Ca₂InGa in P4/mmm; r2SCAN; plasma frequency 5.81 eV; rms Fermi velocity 9.18 ×10⁵ m/s; resistivity times mean free path 13.8 ×10⁻¹⁶ Ω m²; lowest plasma frequency 5.39 eV; highest plasma frequency 6.02 eV; resistivity times mean free path along best axis 12.7 ×10⁻¹⁶ Ω m²
Nb₁₁Ru in Immm, 99Ru Mössbauer spectrum; r2SCAN; isomer shift against Ru metal (Ru) 0.05 mm/s; quadrupole coupling (Ru) 0.09 mm/s; field gradient Vzz (Ru) 1.18 ×10²¹ V/m²; field gradient's asymmetry (Ru) 0.15
K₄CdF₆ in R-3c; r2SCAN; distance to the next valence band 0.00 eV
Zr₂Pd₂AlBi in I-42d; r2SCAN; bulk over shear modulus 2.16; longitudinal sound speed 4.86 km/s; transverse sound speed 2.60 km/s; mean sound speed 2.90 km/s; Debye temperature 312 K; minimum lattice thermal conductivity 0.73 W/(m K)
Rb₃PaS₄ in Cmmm; r2SCAN+rVV10; energy of formation -1.68 eV/atom
MgIrAsO₆ in P-31c; r2SCAN; largest spin moment within a sphere 0.75 μB
Sr₂BiSnSe₅ in Cmc2₁; r2SCAN+rVV10; electrons per atom (filled shells, Bi 6s) 2.0; band centre from the Fermi level (filled shells, Bi 6s) -11.60 eV; electrons per atom (filled shells, Bi 6p) 2.3; electrons per atom (filled shells, Sn 5s) 1.5; band centre from the Fermi level (filled shells, Sn 5s) -7.95 eV; electrons per atom (filled shells, Sn 5p) 2.1
lead(II) arsenate in P2₁/c; HSE06; calculated band gap 4.72 eV
C₂₂H₁₀Cl₄N₂ in P-1; r2SCAN+rVV10; field gradient Vzz (N) -8.36 ×10²¹ V/m²; field gradient's asymmetry (N) 0.09; quadrupole coupling size (N) 4.13 MHz; highest NQR line (N) 3.20 MHz
C₁₄H₁₆MnN₂O₆ in P2₁/c; r2SCAN+rVV10; mean electron mass 4.20 m_e
YMg₁₄Ni in Amm2; r2SCAN; reflectance (450 nm) 81 %; reflectance (550 nm) 81 %; reflectance (633 nm) 82 %; reflectance (650 nm) 82 %
CsAgCuCl₄ in P2₁/m; r2SCAN+rVV10; calculated whole band gap of the insulating spin 3.56 eV
NaSr₂CrF₈ in P2₁/c; r2SCAN+U; Curie Weiss temperature 0.35 K
HgBi₂ in C2/c; r2SCAN+rVV10; width of hyperbolic range 0.00 eV; mean interband ε2 from 800 to 2500 nm 27
ScNi₃ in R-3m; r2SCAN; resistivity times mean free path along worst axis 20.1 ×10⁻¹⁶ Ω m²; spin polarisation of current 5 %
Hf₂Ge in P-62m; r2SCAN (remark: metallic, and in good metals electrons carry most of the heat); bulk over shear modulus 1.65; longitudinal sound speed 4.55 km/s; transverse sound speed 2.63 km/s; mean sound speed 2.92 km/s; Debye temperature 324 K; minimum lattice thermal conductivity 0.76 W/(m K)
Cu2SeF in C2/m; r2SCAN; mean Bader basin volume (Cu) 12.0 Å³; mean Bader basin volume (Se) 23.5 Å³; mean Bader basin volume (F) 12.3 Å³
Rb2NaAsCl6 in I4/m; r2SCAN+rVV10 shifted to the HSE06 gap; onset of direct absorption at 1 per μm 4.25 eV; calculated onset above band gap 0.19 eV; onset of direct absorption at 10 per μm 4.31 eV; direct absorption at 589 nm 0.00 per μm; efficiency of an ideal solar cell 0.5 μm thick by direct absorption 0.0 %
MoSe₂Cl₁₂ in Fdd2; r2SCAN+U+rVV10 shifted to the HSE06 gap; calculated onset above band gap 0.87 eV; onset of direct absorption at 10 per μm 2.95 eV; direct absorption at 589 nm 0.00 per μm; efficiency of an ideal solar cell 0.5 μm thick by direct absorption 13.0 %
RbTl2AgBr4 in Cmcm; r2SCAN+rVV10; energy above hull 42 meV/atom; cohesive energy 2.88 eV/atom; density 5.49 g/cm³; formation energy with spin-orbit coupling -1.006 eV/atom
K₂RhAgH₆ in P-3m1; r2SCAN; energy of formation -0.30 eV/atom
LiSr2Al(CN2)4 in C2/c; r2SCAN (remark: elastically unstable); elastic constant (C44) 1.3 GPa; elastic constant (C55) 24.9 GPa; elastic constant (C66) 1.6 GPa; elastic constant (C15) 3.2 GPa; elastic constant (C25) 9.3 GPa; elastic constant (C35) 4.8 GPa
YTa₂Ru₃ in P4/mmm; r2SCAN; shear modulus 86.8 GPa; Young's modulus 225 GPa; Poisson ratio 0.30; density 12.1 g/cm³; hydrostatic bulk modulus 186 GPa; universal anisotropy index 0.48
Ba3ZrIr2O9 in P63/mmc; r2SCAN; reflectance (450 nm) 14 %; reflectance (550 nm) 28 %; reflectance (633 nm) 23 %; reflectance (650 nm) 22 %
Sr4Pt2Ag in R-3m; r2SCAN; energy of formation -0.61 eV/atom
BaGa₂Ge₂O₈ in P2₁/c; r2SCAN; gap slope with pressure 31.7 meV/GPa; calculated gap slope with log volume -1.95 eV; calculated least direct gap slope with log volume -1.95 eV; hydrostatic bulk modulus 61.5 GPa
beta-Zr in Im-3m; r2SCAN; reflectance (450 nm) 43 %; reflectance (550 nm) 44 %; reflectance (633 nm) 58 %; reflectance (650 nm) 61 %
Mg2CoZn in Imm2; r2SCAN; resistivity times mean free path along worst axis 26.5 ×10⁻¹⁶ Ω m²
LaMgSn in Pnma; r2SCAN; states at Fermi level with spin-orbit coupling 0.42 per eV per atom
Ti₃InO in Imma; r2SCAN; calculated band gap 0.00 eV
C₁₄H₁₆CuN₂O₆ in P2₁/c; r2SCAN+rVV10; energy above hull 173 meV/atom; cohesive energy 4.90 eV/atom; density 1.76 g/cm³
SrAg2In2 in I4/mmm; r2SCAN; colour CIELAB (L*) 90; colour CIELAB (a*) -3; colour CIELAB (b*) 16; colour CIELAB (C*) 17